FeScSi [P-62m] by r2SCAN meta-GGA => density 4.57 g cm⁻³, energy relative to the most stable decomposition products 15 meV per atom, cohesive energy 5.04 eV atom⁻¹, electronic DOS g(EF) 0.36 per eV per atom
Cd2InSbTe2 [Imm2], (100) surface by r2SCAN meta-GGA => surface energy per unit area 0.34 J/m²
LaYO3 [Cm] by r2SCAN meta-GGA => formation energy per atom -3.75 eV atom⁻¹
Cu7O4(AsO4)2 [P-1] by r2SCAN meta-GGA => V/N 10.8 Å³ per atom
BeLa2GeSiB [P63mc], (11-28) surface plane by DFT (PBEsol) => surface energy per unit area 1.37 J/m²
BaMg2Te3 [Cmcm] by r²SCAN+rVV10 => net magnetization 0.00 Bohr magnetons per atom
Fe4Cu3NdO12 [Im-3], (100) surface plane by r²SCAN+U => surface energy per unit area 1.33 J/m²
Mn3Co2Ge5 [P21/m] by r2SCAN meta-GGA => maximum local magnetic moment 4.03 μ_B, magnetisation μ0M 0.86 T, abs(P(EF)) 67 %, energy gain of the FM state over the most stable alternative spin configuration 9 meV per magnetic atom
Be3NiP2 [Pn-3m] by r2SCAN meta-GGA => formation energy per atom -0.21 eV atom⁻¹
Ti3InN3 [P4/nmm] by r2SCAN meta-GGA => density 5.84 g cm⁻³, energy relative to the most stable decomposition products 92 meV per atom, cohesive energy 5.98 eV atom⁻¹, electronic DOS g(EF) 0.38 per eV per atom
OsScO4 [I41md] by HSE06 hybrid DFT => formation energy per atom -2.10 eV atom⁻¹
Co4YLaB4 [P4/mmm] by r2SCAN meta-GGA => net magnetization 0.00 Bohr magnetons per atom
Cr2GeN [Cmcm], (010) surface plane by r2SCAN meta-GGA => vacuum work function 4.17 eV
HfMnLaO5 [Cc] by r²SCAN+U => V/N 12.1 Å³ per atom
Hg2PoS [I-42d] by r²SCAN+rVV10 => V/N 31.2 Å³ per atom
MoIn2O3 [P1] by r2SCAN meta-GGA => V/N 15.2 Å³ per atom
W2ScN5 [Cmcm] by PET-MAD, harmonic, on a structure that the potential relaxed and DFT didn't => minimum optical mode frequency at Γ from a machine-learning force field (MLFF, imaginary modes negative) -97 cm⁻¹, highest Γ-point phonon frequency without LO-TO splitting (machine-learning potential) 897 cm⁻¹, MLIP-predicted frequency of the softest cell-doubling mode (negative for an unstable mode) -91 cm⁻¹, largest imaginary phonon frequency from a machine-learning potential (given as negative, 0 if none) -97 cm⁻¹, MLIP maximum phonon frequency 988 cm⁻¹
AlCo2Ge [Fm-3m] by r2SCAN meta-GGA => modulus of rigidity 97 GPa, Young's modulus E 249 GPa
Pd5Ni3Te [C2/m] by r2SCAN meta-GGA (remark: the magnetic order is undecided) => maximum local magnetic moment 0.87 μ_B, magnetisation μ0M 0.24 T, abs(P(EF)) 32 %, energy gain of the FM state over the most stable alternative spin configuration 0.1 meV per magnetic atom
BaNiInO4 [P-1] by r²SCAN+U (remark: the magnetic order is undecided) => net magnetization 0.14 Bohr magnetons per atom
FeMn3NbHf [P63mc], (11-22) surface plane by r2SCAN meta-GGA => surface energy per unit area 2.23 J/m²
CoGeNS2 [P-3m1] by r²SCAN+rVV10 => formation energy per atom -0.26 eV atom⁻¹
In3Sr2N2 [P21/m] by r2SCAN meta-GGA => density 6.17 g cm⁻³, energy relative to the most stable decomposition products 55 meV per atom, cohesive energy 3.43 eV atom⁻¹, electronic DOS g(EF) 0.15 per eV per atom
Ir3Mn4Ge [Pmmm], (111) surface plane by r2SCAN meta-GGA => vacuum work function 4.32 eV